Compound	Space group	System	Functional	Remark	Surface energy γ [J/m²]
(010)-oriented Au$_{2}$Sn$_{2}$Sb surface	Cmc2$_{1}$, #36	thickness t = 12.6 Å	DFT (r2SCAN)	-	0.50
(010)-oriented Sr$_{2}$AgAl surface	P2$_{1}$/m, #11	thickness t = 9.3 Å	r²SCAN+SOC	-	0.66
Nb5Pd4Au	P4/mmm	(101) surface, 11.1 Å film	DFT (LDA)	doubtful: it includes the strain energy of another functional's geometry	2.73
YCuBC	P4/nmm	(100) surface, 8.9 Å film	DFT (r2SCAN)	-	2.08